We ran DFT-r2SCAN on a (110) slab of TiNbWAl [P4mm, tetragonal] (4.6 Å thick layer) and found that its surface energy σ is 2.35 J/m².